DFT results

Ni diffusion in the Cu bulk by r2SCAN (remark: this method missed its lab check) -> Ni_Cu–V_Cu pair migration barrier 1.14 eV